Computed values

With TASK, we obtain for rhombohedral NaBa2AgBr6 (R3) a CBM effective mass of 0.69 m_0. Calculations on tetragonal InSb (P4/nmm) with vdW-DF3-opt1 yield an average DOS within approximately ±0.2 eV of the Fermi level of 0.308 states/eV per atom. With rMGGAC, we obtain for CdZn3SeTe2S (Pm) a computed band gap Eg of 1.5 eV. Calculations on Mg4CuAg3Al4 (P2/m) with EAM (force field) yield an average volume per atom of 18 A^3/atom. With WC, we obtain for CaY3 (P4/mmm) an average volume per atom of 33 A^3/atom. With LDA, we obtain for HfPdZn4 (P4/mmm) an average DOS within approximately ±0.2 eV of the Fermi level of 0.459 states/eV per atom. Calculations on monoclinic Ba2CoGe (Cm) with r2SCAN (remark: doubtful) yield a maximum spin magnetic moment on a single atom of 1.823 μ_B. Calculations on trigonal TiAuB (P-3m1) with r2SCAN yield an average volume per atom of 13 A^3/atom. Calculations on rhombohedral TiGe3C4 (R3m) with revTPSS (remark: doubtful: it includes the strain energy of another functional's geometry) yield a ΔEf of 0.2 eV atom⁻¹. With LDA, we obtain for orthorhombic V5Sn (Cmmm) an average DOS within approximately ±0.2 eV of the Fermi level of 0.959 states/eV per atom. Calculations on tetragonal ordered Ge0.75Si0.25 (P-4m2) with M06-SX yield a computed lowest direct band-gap energy E_dir of 1.199 eV. Calculations on CsNaSe (P-6m2) with vdW-DF-cx yield a hole effective mass (harmonic mean over directions) of 0.676 m_0.